First-principles data

ZrO2 [P42/nmc], Si on O's site / r2SCAN (remark: this charge state isn't settled) / nearest-neighbor Si-Zr distance (charge state -3): 2.43 Å / magnitude of the Si displacement from its lattice site for defect charge -3: 0.57 Å / nearest-neighbor Si-Zr distance (charge state -4): 2.42 Å / magnitude of the Si displacement from its lattice site for defect charge -4: 0.67 Å